Formula & Symmetry & Method & Result \\
\hline
KRb7H2Cl2Br4 & Cm, monoclinic & PET-OMat-S (machine-learned potential) & volume per atom 37.9 Å3/atom \\
Ti2Rh & I4/mmm & OFR2 & DOS within ~0.2 eV of E$_{F}$ 0.472 states/eV per atom; Fermi velocity averaged over the Fermi surface 3.986 10⁵ m/s \\